Simulation summary

Ca4Ir6O19 (space group I23) by r2SCAN meta-GGA -> average Bader volume of Ca 13.2 Å³, average Bader volume of Ir 11.0 Å³, average Bader volume of O 13.3 Å³
LaCuAu4In2 (space group R-3m) by r2SCAN meta-GGA -> average Bader volume of La 22.2 Å³, average Bader volume of Cu 12.3 Å³, average Bader volume of Au 23.9 Å³, average Bader volume of In 18.0 Å³
Ga$_8$IrY$_2$ (space group P4/mmm, no. 123) by r2SCAN meta-GGA -> average Bader volume of Y 15.1 Å³, average Bader volume of Ir 22.6 Å³, average Bader volume of Ga 18.8 Å³
PtAsS (space group P2$_1$3, no. 198) by r2SCAN meta-GGA -> average Bader volume of Pt 18.7 Å³, average Bader volume of As 16.5 Å³, average Bader volume of S 18.4 Å³
ScYOSe$_2$ (space group P4/nmm, no. 129) by r2SCAN meta-GGA -> average Bader volume of Y 13.7 Å³, average Bader volume of Sc 11.1 Å³, average Bader volume of O 12.6 Å³, average Bader volume of Se 33.0 Å³
AuMgLaP$_2$ (space group P3m1, no. 156) by r2SCAN meta-GGA -> average Bader volume of La 21.3 Å³, average Bader volume of Mg 6.3 Å³, average Bader volume of Au 25.2 Å³, average Bader volume of P 28.1 Å³
Y3Ga5SiO14 (space group P3) by r2SCAN meta-GGA -> average Bader volume of Y 13.0 Å³, average Bader volume of Ga 7.8 Å³, average Bader volume of Si 2.9 Å³, average Bader volume of O 13.8 Å³
CaHfZr2N4 (space group Imma) by r2SCAN meta-GGA -> average Bader volume of Ca 10.5 Å³, average Bader volume of Hf 11.5 Å³, average Bader volume of Zr 11.5 Å³, average Bader volume of N 13.5 Å³
InNi$_2$Mg (space group P6$_3$/mmc, no. 194) by r2SCAN meta-GGA -> average Bader volume of Mg 5.8 Å³, average Bader volume of Ni 17.0 Å³, average Bader volume of In 20.2 Å³
SnAgTlBr$_6$ (space group P$\bar{3}$1c, no. 163) by r2SCAN+rVV10 -> average Bader volume of Tl 32.2 Å³, average Bader volume of Ag 20.2 Å³, average Bader volume of Sn 14.9 Å³, average Bader volume of Br 37.8 Å³
InZnPd$_2$ (space group Fm$\bar{3}$m, no. 225) by r2SCAN meta-GGA -> average Bader volume of Pd 17.8 Å³, average Bader volume of Zn 12.3 Å³, average Bader volume of In 15.2 Å³
TiW2AlC2 (space group P63/mmc) by r2SCAN meta-GGA -> average Bader volume of Ti 7.6 Å³, average Bader volume of W 16.6 Å³, average Bader volume of Al 11.1 Å³, average Bader volume of C 10.3 Å³